First-principles data

formula & system & theory & remark & result \\
\hline
gaseous tris(isopropylcyclopentadienyl)lanthanum (La(iPrCp)3) & C atom (bonded to 3 C and La; one of 3 alike), isolated molecule & PBEsol ΔSCF on r2SCAN+rVV10 geometries & its lab check passed, but lacked some of these elements & core-level C 1s binding energy (from the vacuum level, calibrated to one measured line) 289.53 eV; core-level C 1s binding-energy shift (relative to C bonded to 4 H in gaseous CH4) -1.31 eV \\
a-SiO2 (4.1 OH/nm²) & C atom (in C4H12NSi; bonded to 3 H and N; one of 2 alike) of the adsorbed product of the step O-H* + SiMe2(NMe2)2 → O-SiMe2(NMe2)* + HNMe2, areal coverage of 0.69 per square nanometer & PBEsol ΔSCF on r2SCAN+rVV10 geometries & its lab check passed, but had no case like this; one small patch, and a learned potential made the glass; the surface is metastable, as it has a lower form; the product may have lower forms & core-level C 1s binding energy (from the vacuum level of the adsorbate-free surface, calibrated to one measured line) 291.17 eV \\
a-InGaZnO4 (6.9 OH/nm²) & C atom (in C4H10Al; bonded to 3 H and C; C-C 1.53 Å) of reacted AlEt3 (split into C4H10Al (on O) and C2H5 (on Ga)), areal coverage of 0.86 per square nanometer & PBEsol ΔSCF on r2SCAN+rVV10 geometries & its lab check passed, but had no case like this; one small patch, and a learned potential made the glass; the surface is metastable, as it has a lower form; other products may be lower & core-level C 1s binding energy (from the vacuum level of the adsorbate-free surface, calibrated to one measured line) 289.31 eV \\
bare NiSi(010), in the setting Pnma, whose b is the shortest axis & C atom (bonded to 3 H and O) of intact adsorbed SiMe3(OMe), coverage 0.89 per nm² & RPBE ΔSCF on r2SCAN+rVV10 geometries & its lab check passed, but had no case like this; the thin slab distorts; the surface is metastable, as it has a lower form & core-level C 1s binding energy (from the Fermi level, calibrated to one measured line) 286.77 eV \\
zinc-blende ZnS(110), with one H2S for each top Zn, a third of them split into SH and H & C atom (in C6H18HfN3; bonded to 3 H and N; one of 6 alike) of the adsorbed product of the step S-H* + Hf(NMe2)4 → S-Hf(NMe2)3* + HNMe2, areal coverage of 0.82 per square nanometer & PBEsol ΔSCF on r2SCAN+rVV10 geometries & its lab check passed, but had no case like this; the surface is metastable, as it has a lower form; the product may have lower forms & core-level C 1s binding energy (from the vacuum level of the adsorbate-free surface, calibrated to one measured line) 290.21 eV \\
Ir(111) with one fcc-bound O atom per four top-layer Ir atoms (2×2 periodicity) & C atom (in C5MoO5; bonded to O and Mo; C-O 1.13 Å, C-Mo 2.08 Å) of reacted Mo(CO)6 (split into C5MoO5 (on Ir and O) and CO (on Ir)), areal coverage of 0.98 per square nanometer & PBEsol ΔSCF on r2SCAN+rVV10 geometries & its lab check passed, but had no case like this; other products may be lower & core-level C 1s binding energy (from the Fermi level, calibrated to one measured line) 285.93 eV \\
gaseous aminotrimethylsilane (SiMe3(NH2)) & C atom (bonded to 3 H and Si; one of 3 alike), single molecule in vacuum & PBEsol ΔSCF on r2SCAN+rVV10 geometries & - & core-level C 1s binding energy (from the vacuum level, calibrated to one measured line) 289.81 eV; core-level C 1s binding-energy shift (relative to C bonded to 4 H in gaseous CH4) -1.03 eV \\
bare RuAl(110) & C atom (bonded to 2 H, C and Al, and to Ru of the surface; C-C 1.53 Å, C-Al 2.01 Å, C-surface Ru 2.52 Å) of intact adsorbed AlEt3, coverage 1.00 per nm² & RPBE ΔSCF on r2SCAN+rVV10 geometries & its lab check passed, but had no case like this & core-level C 1s binding energy (from the Fermi level, calibrated to one measured line) 283.46 eV \\
clean Mo(110) & C atom (bonded to 3 H and N; one of 4 alike) of intact adsorbed SiMe2(NMe2)2, areal coverage of 0.89 per square nanometer & r2SCAN ΔSCF on r2SCAN+rVV10 geometries & its lab check passed, but had no case like this; at best metastable, as a reacted form is lower & core-level C 1s binding energy (from the Fermi level, calibrated to one measured line) 286.08 eV \\
clean W(110) & C atom (in C5O5W; bonded to O and W; one of 3 alike) of reacted W(CO)6 (split into C5O5W (on W) and CO (on W)), areal coverage of 0.88 per square nanometer & PBEsol ΔSCF on r2SCAN+rVV10 geometries & its lab check passed, but had no case like this; other products may be lower & core-level C 1s binding energy (from the Fermi level, calibrated to one measured line) 285.98 eV \\
Si(100)-(2×1), with one H on each dimer atom & C atom (in C7H10Ru; bonded to 3 H and C) of the adsorbed product of the step Si-H* + Ru(EtCp)(dmpd) → Si-Ru(EtCp)* + Hdmpd (dmpd = 2,4-dimethylpentadienyl), coverage 0.85 per nm² & HSE06 ΔSCF on r2SCAN+rVV10 geometries & its lab check passed, but had no case like this; the product may have lower forms & core-level C 1s binding energy (from the vacuum level of the adsorbate-free surface, calibrated to one measured line) 289.71 eV \\
clean TiN(100) surface & C atom (bonded to 3 H and Si; one of 3 alike) of intact adsorbed SiMe3(NMe2), areal coverage of 0.86 per square nanometer & r2SCAN ΔSCF on r2SCAN+rVV10 geometries & its lab check passed, but had no case like this; the hole is probably overscreened in this small cell & core-level C 1s binding energy (from the Fermi level, calibrated to one measured line) 285.73 eV \\
bare NiAl(110) & C atom (bonded to 3 H and O) of intact adsorbed SiMe3(OMe), coverage 1.08 per nm² & PBEsol ΔSCF on r2SCAN+rVV10 geometries & its lab check passed, but had no case like this; the hole is probably overscreened in this small cell & core-level C 1s binding energy (from the Fermi level, calibrated to one measured line) 286.39 eV \\
monoclinic HfO2(-111) hydroxylated to 2.3 bridged and 2.3 terminal OH groups/nm² & C atom (in C2H6HfO2; bonded to 3 H and O; C-O 1.40 Å) of the adsorbed product of the step O-H* + O-Hf(OMe)3* → (O)2Hf(OMe)2* + MeOH (earlier: Hf(OMe)4 monomer binds at O-H and loses OMe as MeOH), areal coverage of 0.76 per square nanometer & HSE06 ΔSCF on r2SCAN+rVV10 geometries & its lab check passed, but had no case like this; the product may have lower forms & core-level C 1s binding energy (from the vacuum level of the adsorbate-free surface, calibrated to one measured line) 291.85 eV \\
bare (0001)-oriented β-Si3N4 surface & C atom (bonded to 3 H and Si; one of 3 alike) of intact adsorbed SiMe3(NMe2), areal coverage of 0.67 per square nanometer & PBEsol ΔSCF on r2SCAN+rVV10 geometries & its lab check passed, but had no case like this; the surface is metastable, as it has a lower form; at best metastable, as a reacted form is lower & core-level C 1s binding energy (from the vacuum level of the adsorbate-free surface, calibrated to one measured line) 290.15 eV \\
bare α-Al2O3(0001) & C atom (bonded to 3 H and C, and to Al of the surface) of intact adsorbed GaEt3, coverage 0.73 per nm² & PBEsol ΔSCF on r2SCAN+rVV10 geometries & its lab check passed, but had no case like this; at best metastable, as a reacted form is lower & core-level C 1s binding energy (from the vacuum level of the adsorbate-free surface, calibrated to one measured line) 290.76 eV \\
adsorbate-free cubic-phase TaN(100) with structural distortion & C atom (bonded to 3 H and Si; one of 4 alike) of intact adsorbed SiMe3(NHSiMe3), areal coverage of 0.65 per square nanometer & PBEsol ΔSCF on r2SCAN+rVV10 geometries & its lab check passed, but had no case like this; the thin slab distorts; the surface is metastable, as it has a lower form; the slab is probably too thin, so it may be 0.4 eV off; at best metastable, as a reacted form is lower; the hole is probably overscreened in this small cell & core-level C 1s binding energy (from the Fermi level, calibrated to one measured line) 285.75 eV \\
hydroxylated (-111) surface of monoclinic ZrO2 with 4.5 bridging OH groups per nm² & C atom (in C3H5O2; bonded to 3 H and C) of reacted EtCOOH (split into C3H5O2 (on Zr) and H (on O)), areal coverage of 0.75 per square nanometer & PBEsol ΔSCF on r2SCAN+rVV10 geometries & its lab check passed, but had no case like this; other products may be lower & core-level C 1s binding energy (from the vacuum level of the adsorbate-free surface, calibrated to one measured line) 289.53 eV \\
clean Co(0001) & C atom (in C7H10Pt; bonded to 3 H and Pt) of reacted Pt(MeCp)Me3 (split into C7H10Pt (on Co) and 2 × CH3 (on Co)), areal coverage of 1.19 per square nanometer & RPBE ΔSCF on r2SCAN+rVV10 geometries & its lab check passed, but had no case like this; other products may be lower & core-level C 1s binding energy (from the Fermi level, calibrated to one measured line) 283.29 eV \\
gaseous tetrakis(dimethylamido)hafnium (Hf(NMe2)4) & C atom (bonded to 3 H and N; one of 8 alike), single molecule in vacuum & PBEsol ΔSCF on r2SCAN+rVV10 geometries & its lab check passed, but lacked some of these elements & core-level C 1s binding energy (from the vacuum level, calibrated to one measured line) 290.83 eV; core-level C 1s binding-energy shift (relative to C bonded to 4 H in gaseous CH4) -0.01 eV \\
gaseous methylamine (MeNH2) & C atom (bonded to 3 H and N), single molecule in vacuum & HSE06 ΔSCF on r2SCAN+rVV10 geometries & - & core-level C 1s binding energy (from the vacuum level, calibrated to one measured line) 291.62 eV; core-level C 1s binding-energy shift (relative to C bonded to 4 H in gaseous CH4) 0.78 eV \\
clean Ru(0001) & C atom (in CH3Al; bonded to 3 H and Al) of reacted AlMe2Cl (split into CH3Al (on Ru), CH3 (on Ru) and Cl (on Ru)), areal coverage of 0.99 per square nanometer & r2SCAN ΔSCF on r2SCAN+rVV10 geometries & its lab check passed, but had no case like this; other products may be lower & core-level C 1s binding energy (from the Fermi level, calibrated to one measured line) 283.39 eV \\
gaseous tris(tert-butoxo)bismuth (Bi(OtBu)3) & C atom (bonded to 3 H and C; one of 9 alike), single molecule in vacuum & r2SCAN ΔSCF on r2SCAN+rVV10 geometries & its lab check passed, but lacked some of these elements & core-level C 1s binding energy (from the vacuum level, calibrated to one measured line) 290.00 eV; core-level C 1s binding-energy shift (relative to C bonded to 4 H in gaseous CH4) -0.84 eV; initial-state part of the C 1s shift (relative to C bonded to 4 H in gaseous CH4) 0.06 eV; final-state (screening) part of the C 1s shift (relative to C bonded to 4 H in gaseous CH4) -0.90 eV \\
gaseous triethylantimony (SbEt3) & C atom (bonded to 2 H, C and Sb; one of 3 alike), single molecule in vacuum & r2SCAN ΔSCF on r2SCAN+rVV10 geometries & its lab check passed, but lacked some of these elements & core-level C 1s binding energy (from the vacuum level, calibrated to one measured line) 289.68 eV; core-level C 1s binding-energy shift (relative to C bonded to 4 H in gaseous CH4) -1.16 eV; initial-state part of the C 1s shift (relative to C bonded to 4 H in gaseous CH4) 0.46 eV; final-state (screening) part of the C 1s shift (relative to C bonded to 4 H in gaseous CH4) -1.62 eV \\